Computed values

| compound | system | theory | distance between the central Nb atom and a coordinating S atom [Å] | θ(S–Nb–S) [°] |
|---|---|---|---|---|
| gaseous Nb(SH)2 | name: bis(sulfanyl)niobium | ωB97X-D3(BJ) | 2.352 | 137 |